{"compound": "Y4C5", "space_group": "Pbam", "method": "r2SCAN+rVV10", "ρ [g/cm3]": 4.81, "energy relative to competing phases [meV atom⁻¹]": 3, "cohesive energy of the solid [eV atom⁻¹]": 6.70, "Fermi-level density of states [per eV per atom]": 0.35}
{"compound": "La2N2S", "space_group": "C2/c", "method": "perturbation theory (r2SCAN)", "electronic relative permittivity ε_el provided to AMSET": 8.5}